formula & symmetry & functional & result & measured \\
\hline
AgCN & R3m & r2SCAN+D4 & crystal density 4.32 g/cm^3; energy above the lowest-energy combination of other phases 489 meV/atom & density 3950 kg/m³, or 3.95 g/cm³ (298 K) \\
BeP2O4F4 & No. 5 & r²SCAN & crystal density 2.35 g/cm^3; energy above the lowest-energy combination of other phases -36 meV/atom; cohesive energy E_c 5.07 eV/atom & - \\
NaBF4 & No. 82 & r2SCAN+rVV10 & crystal density 2.68 g/cm^3; cohesive energy E_c 4.99 eV/atom & NaBF4 (phase not stated): density 2.47 g/cm³ (298 K, orthorhombic crystals) \\
ordered Cs0.5Rb0.5Br2.5Cl0.5 & No. 31 & r2SCAN+rVV10 & crystal density 3.90 g/cm^3; energy above the lowest-energy combination of other phases 1 meV/atom; cohesive energy E_c 2.44 eV/atom & - \\
ScOI & No. 59 & r2SCAN+rVV10 & crystal density 4.53 g/cm^3; energy above the lowest-energy combination of other phases 26 meV/atom; cohesive energy E_c 5.65 eV/atom & - \\
NbTcSb & No. 216 & r²SCAN & crystal density 8.61 g/cm^3; cohesive energy E_c 5.22 eV/atom; DOS at the Fermi level 1.184 per eV per atom & - \\
K2Si4O9 wadeite & - & r²SCAN & crystal density 3.08 g/cm^3; energy above the lowest-energy combination of other phases -6 meV/atom; cohesive energy E_c 5.93 eV/atom & K2Si4O9 (phase not stated): density 2.335 g/cm³ \\
Li8Zn5Si3 & No. 160 & r2SCAN+rVV10 & crystal density 3.36 g/cm^3; cohesive energy E_c 2.48 eV/atom; DOS at the Fermi level 0.262 per eV per atom & - \\
RhSCl & No. 216 & r²SCAN & crystal density 4.47 g/cm^3; energy above the lowest-energy combination of other phases 6 meV/atom; cohesive energy E_c 3.98 eV/atom & - \\
NaTlSe & No. 62 & r²SCAN & crystal density 6.22 g/cm^3; cohesive energy E_c 2.73 eV/atom & - \\
CsHgScSe3 & Cmcm & r²SCAN & crystal density 5.68 g/cm^3; energy above the lowest-energy combination of other phases 37 meV/atom; cohesive energy E_c 3.44 eV/atom & - \\
Zr(HPO3)2 & No. 164 & r²SCAN & crystal density 2.89 g/cm^3; energy above the lowest-energy combination of other phases -25 meV/atom; cohesive energy E_c 5.42 eV/atom & - \\
Hg2O & No. 2 & rVV10 & crystal density 11.40 g/cm^3 & - \\
Tl4BSe2SCl & No. 8 & r²SCAN & crystal density 6.52 g/cm^3; energy above the lowest-energy combination of other phases 48 meV/atom; cohesive energy E_c 3.22 eV/atom & - \\
Sr2Ca2Pd & No. 123 & r²SCAN & crystal density 2.98 g/cm^3; energy above the lowest-energy combination of other phases 41 meV/atom; cohesive energy E_c 2.66 eV/atom; DOS at the Fermi level 0.68 per eV per atom & - \\
CuCoMn2O6 & P1 & r2SCAN+U & crystal density 5.64 g/cm^3 & - \\
RbTl2BSe3 & P-1 & r2SCAN+rVV10 & crystal density 6.16 g/cm^3; cohesive energy E_c 3.47 eV/atom & - \\
La3Ga & No. 194 & r²SCAN & crystal density 6.69 g/cm^3; energy above the lowest-energy combination of other phases 23 meV/atom; DOS at the Fermi level 1.17 per eV per atom & - \\
La2Pd6B & No. 123 & r²SCAN & crystal density 9.73 g/cm^3; energy above the lowest-energy combination of other phases 57 meV/atom; cohesive energy E_c 5.01 eV/atom; DOS at the Fermi level 0.44 per eV per atom & - \\
LaIr3Al2 & No. 191 & r²SCAN & crystal density 12.14 g/cm^3; energy above the lowest-energy combination of other phases 40 meV/atom; cohesive energy E_c 6.33 eV/atom; DOS at the Fermi level 0.58 per eV per atom & - \\
BiCl & C2/m & PBE+D3 & crystal density 6.58 g/cm^3 & - \\
Pb5Bi2O4F8 & No. 139 & r2SCAN+rVV10 & crystal density 8.64 g/cm^3; energy above the lowest-energy combination of other phases 25 meV/atom; cohesive energy E_c 4.16 eV/atom & - \\
LiSnN & No. 186 & optB86b-vdW & crystal density 5.11 g/cm^3; energy above the lowest-energy combination of other phases 31 meV/atom & - \\
SrPb2Bi2 & No. 164 & r²SCAN & crystal density 7.94 g/cm^3; energy above the lowest-energy combination of other phases 22 meV/atom; cohesive energy E_c 2.83 eV/atom; DOS at the Fermi level 0.02 per eV per atom & - \\